Fe₄Co₂PtNi in P4/mmm, Fe_{Co}⁰ center, 32-site supercell, all Δμ = 0 relative to the elemental phases
functional: r2SCAN
remark: doubtful: it includes the strain energy of another functional's geometry
defect formation enthalpy ΔHf: 0.18 eV

Sn₃Se₄ in R3̄m, Oᵢ⁰ center, supercell of 28 atoms, under selenium-rich conditions
functional: rVV10
defect formation enthalpy ΔHf: -0.63 eV

RhCu₃(100) surface in I4/mmm, 5.5 Å thick film
functional: PBEsol+DMFT
max. long-lived d moment (PM state): 0.362 μ_B
largest equal-time local magnetic moment of any d shell: 1.151 μ_B
mass enhancement m*/m: 1.339

Fr₂ZnF₄ in I4/mmm
functional: GAM
theoretical max. energy gap near EF: 4.703 eV
theoretical HOMO-LUMO gap: 4.703 eV

Ti₃Cu₄Si₂ in P6̄2m, Ti_{Cu}⁰ center (9-fold site), supercell size: 27 atoms
functional: PBEsol
density of states N(E) averaged over approximately EF ± 0.4 eV: 0.662 states/eV per atom

MgCdZn2Te4 in Fmm2
functional: SG4
atomic volume: 30.7 Å3/atom

La₃SnSb₂(010) surface in Immm, 9.7 Å thick film
functional: AM05
density of states N(E) averaged over approximately EF ± 0.2 eV: 0.710 states/eV per atom

SrCaRhGa in R3m
functional: PBEsol
atomic volume: 29.7 Å3/atom

Mg₄ZnSTe₂Se₂ in P1
functional: SevenNet-l3i5 (machine-learned potential)
Voigt–Reuss–Hill shear modulus: 15.91 GPa
VRH-averaged elastic modulus E: 42.26 GPa
highest Γ-point phonon frequency of the simulation cell: 301.2 cm^-1
ΔH_mix relative to Mg₄ZnSSe₄ (P1) and Mg₄ZnSTe₄ (P1): 15.03 meV per atom
Poisson's ratio (Voigt–Reuss–Hill average): 0.328
speed of sound (longitudinal, polycrystalline): 4.162 km/s

Ag₅Al₃ in R3m, Si_{Al} center (site 1 of 3), site fraction 1/12
functional: r2SCAN+rVV10
ΔE_sub: 0.56 eV

Y₄Al₂O₉ in P2₁/c
functional: PBEsol
theoretical max. energy gap near EF: 4.326 eV
theoretical HOMO-LUMO gap: 4.326 eV

BaFeO₃ in Pm3̄m, Y_{Ba} center, site fraction 1/7
functional: SOGGA
remark: doubtful: it includes the strain energy of another functional's geometry
ΔE_sub: -2.31 eV